DFT results

CrF2 (chromium(II) fluoride) [P2_1/c], +0.75% uniaxial strain parallel to [100] by PBEsol -> net moment 1.33 μB per atom